We ran scalar-relativistic PBE0 on an isolated pair of neutral Na and Tc atoms (lowest electronic state found, spin-unrestricted) (remark: unlike r2SCAN's) and found that its number of unpaired electrons (nα − nβ) at r = 0.2 Å is 2.
When the Cd + La system (two neutral atoms in free space) (spin-polarized (unrestricted), lowest state found) is calculated with scalar-relativistic r2SCAN, the number of unpaired electrons (nα − nβ) at r = 2.8 Å is 3 and the number of unpaired electrons (nα − nβ) at r = 3 Å is 3.
We ran scalar-relativistic MP2 on the Si + Zr system (two neutral atoms in free space) (spin-polarized (unrestricted), lowest state found) (remark: unlike r2SCAN's) and found that its number of unpaired electrons (nα − nβ) at r = 1.3 Å is 0.00, its number of unpaired electrons (nα − nβ) at r = 1.4 Å is 0.00, its number of unpaired electrons (nα − nβ) at r = 1.5 Å is 0.00 and its number of unpaired electrons (nα − nβ) at r = 2.2 Å is 2.
When an isolated pair of neutral S and Pd atoms (lowest electronic state found, spin-unrestricted) is calculated with scalar-relativistic MP2 (remark: unlike r2SCAN's), the number of unpaired electrons (nα − nβ) at r = 0.9 Å is 0.00.
We ran scalar-relativistic r2SCAN on the Si + Cd system (two neutral atoms in free space) (spin-polarized (unrestricted), lowest state found) and found that its number of unpaired electrons (nα − nβ) at r = 0.5 Å is 0.00, its number of unpaired electrons (nα − nβ) at r = 0.6 Å is 0.00, its number of unpaired electrons (nα − nβ) at r = 0.7 Å is 0.00, its number of unpaired electrons (nα − nβ) at r = 0.8 Å is 2, its number of unpaired electrons (nα − nβ) at r = 0.9 Å is 2 and its number of unpaired electrons (nα − nβ) at r = 1 Å is 2.
When the S + Ag system (two neutral atoms in free space) (spin-polarized (unrestricted), lowest state found) is calculated with scalar-relativistic r2SCAN, the number of unpaired electrons (nα − nβ) at r = 0.25 Å is 1, the number of unpaired electrons (nα − nβ) at r = 0.3 Å is 3, the number of unpaired electrons (nα − nβ) at r = 0.35 Å is 1, the number of unpaired electrons (nα − nβ) at r = 0.4 Å is 1, the number of unpaired electrons (nα − nβ) at r = 0.45 Å is 1 and the number of unpaired electrons (nα − nβ) at r = 0.5 Å is 1.
We ran scalar-relativistic r2SCAN on the H + Ti system (two neutral atoms in free space) (spin-polarized (unrestricted), lowest state found) and found that its number of unpaired electrons (nα − nβ) at r = 1.4 Å is 3.
We ran scalar-relativistic r2SCAN on the Sn + Pb system (two neutral atoms in free space) (spin-polarized (unrestricted), lowest state found) (remark: spin-contaminated, so the true ground state's may differ) and found that its number of unpaired electrons (nα − nβ) at r = 0.5 Å is 0.00.
We ran scalar-relativistic MP2 on the I + Cs system (two neutral atoms in free space) (spin-polarized (unrestricted), lowest state found) (remark: unlike r2SCAN's) and found that its number of unpaired electrons (nα − nβ) at r = 0.8 Å is 6 and its number of unpaired electrons (nα − nβ) at r = 1.6 Å is 0.00.
When the Na + Cs system (two neutral atoms in free space) (spin-polarized (unrestricted), lowest state found) is calculated with scalar-relativistic LDA (remark: unlike r2SCAN's), the number of unpaired electrons (nα − nβ) at r = 0.45 Å is 2.
When the P + Sc system (two neutral atoms in free space) (spin-polarized (unrestricted), lowest state found) is calculated with scalar-relativistic r2SCAN, the number of unpaired electrons (nα − nβ) at r = 0.15 Å is 2, the number of unpaired electrons (nα − nβ) at r = 0.2 Å is 2, the number of unpaired electrons (nα − nβ) at r = 0.25 Å is 2, the number of unpaired electrons (nα − nβ) at r = 0.3 Å is 2, the number of unpaired electrons (nα − nβ) at r = 0.35 Å is 2 and the number of unpaired electrons (nα − nβ) at r = 0.4 Å is 2.
When the K + Sn system (two neutral atoms in free space) (spin-polarized (unrestricted), lowest state found) is calculated with scalar-relativistic r2SCAN, the number of unpaired electrons (nα − nβ) at r = 2 Å is 1, the number of unpaired electrons (nα − nβ) at r = 2.2 Å is 3, the number of unpaired electrons (nα − nβ) at r = 2.4 Å is 3, the number of unpaired electrons (nα − nβ) at r = 2.6 Å is 3 and the number of unpaired electrons (nα − nβ) at r = 2.8 Å is 3.
We ran scalar-relativistic r2SCAN on the K + La system (two neutral atoms in free space) (spin-polarized (unrestricted), lowest state found) and found that its number of unpaired electrons (nα − nβ) at r = 1.4 Å is 4, its number of unpaired electrons (nα − nβ) at r = 1.8 Å is 2, its number of unpaired electrons (nα − nβ) at r = 2 Å is 2, its number of unpaired electrons (nα − nβ) at r = 2.2 Å is 2, its number of unpaired electrons (nα − nβ) at r = 2.4 Å is 2 and its number of unpaired electrons (nα − nβ) at r = 2.6 Å is 2.
When an isolated pair of neutral Ni and Ru atoms (lowest electronic state found, spin-unrestricted) is calculated with scalar-relativistic r2SCAN, the number of unpaired electrons (nα − nβ) at r = 0.7 Å is 2, the number of unpaired electrons (nα − nβ) at r = 0.8 Å is 2, the number of unpaired electrons (nα − nβ) at r = 0.9 Å is 2, the number of unpaired electrons (nα − nβ) at r = 1.2 Å is 2, the number of unpaired electrons (nα − nβ) at r = 1.3 Å is 2 and the number of unpaired electrons (nα − nβ) at r = 1.4 Å is 2.
When an isolated pair of neutral Cl and Re atoms (lowest electronic state found, spin-unrestricted) is calculated with scalar-relativistic r2SCAN, the number of unpaired electrons (nα − nβ) at r = 0.3 Å is 2, the number of unpaired electrons (nα − nβ) at r = 0.35 Å is 2, the number of unpaired electrons (nα − nβ) at r = 0.4 Å is 2, the number of unpaired electrons (nα − nβ) at r = 0.45 Å is 2, the number of unpaired electrons (nα − nβ) at r = 0.5 Å is 2 and the number of unpaired electrons (nα − nβ) at r = 0.6 Å is 2.
We ran scalar-relativistic Hartree-Fock on the O + K system (two neutral atoms in free space) (spin-polarized (unrestricted), lowest state found) (remark: unlike r2SCAN's) and found that its number of unpaired electrons (nα − nβ) at r = 0.15 Å is 1, its number of unpaired electrons (nα − nβ) at r = 0.2 Å is 1, its number of unpaired electrons (nα − nβ) at r = 0.25 Å is 1 and its number of unpaired electrons (nα − nβ) at r = 0.3 Å is 1.